DFT results

Crystal  Space group  Functional  Remark  Highest phonon at Γ with LO-TO splitting [cm⁻¹]
wulfenite (PbMoO4)  I41/a  r2SCAN+D3  D3 may have made this false  897